DFT results

| Compound | Symmetry | Method | Result |
|---|---|---|---|
| Cs2YbFeC6N6 | Fm-3m, No. 225 | r2SCAN | elastic constant (C11) 131 GPa; elastic constant (C12) 6.9 GPa; elastic constant (C44) 4.2 GPa |
| RuW2Te4 | P1 | r²SCAN+rVV10 | elastic constant (C24) 3.2 GPa; elastic constant (C25) 1.1 GPa; elastic constant (C26) -8.7 GPa; elastic constant (C34) -5.6 GPa; elastic constant (C35) -1.5 GPa; elastic constant (C36) 2.0 GPa |
| NbCrSe5 | P21/m, No. 11 | r²SCAN+rVV10 | elastic constant (C11) 63.2 GPa; elastic constant (C12) 31.5 GPa; elastic constant (C13) 15.2 GPa; elastic constant (C22) 115 GPa; elastic constant (C23) 20.1 GPa; elastic constant (C33) 96.1 GPa |
| Sn5Ga2Y4 | P2/m, No. 10 | r2SCAN | elastic constant (C44) 45.7 GPa; elastic constant (C55) 38.8 GPa; elastic constant (C66) 50.7 GPa; elastic constant (C15) -2.2 GPa; elastic constant (C25) 0.9 GPa; elastic constant (C35) 0.8 GPa |
| Cd2HgMgSe4 | I-42m, No. 121 | r²SCAN+rVV10 | elastic constant (C11) 62.9 GPa; elastic constant (C12) 47.2 GPa; elastic constant (C13) 47.4 GPa; elastic constant (C33) 64.1 GPa; elastic constant (C44) 21.8 GPa; elastic constant (C66) 21.8 GPa |
| Hf2CuGe2 | C2/m | r2SCAN | elastic constant (C46) -6.2 GPa |
| K2UTe3 | C2/m | r²SCAN+rVV10 | elastic constant (C44) 17.9 GPa; elastic constant (C55) 17.3 GPa; elastic constant (C66) 16.4 GPa; elastic constant (C15) -6.5 GPa; elastic constant (C25) 8.2 GPa; elastic constant (C35) 1.1 GPa |
| CuCoV2O7 | P1 | r²SCAN+U | elastic constant (C11) 181 GPa; elastic constant (C12) 91.1 GPa; elastic constant (C13) 88.1 GPa; elastic constant (C22) 160 GPa; elastic constant (C23) 67.4 GPa; elastic constant (C33) 164 GPa |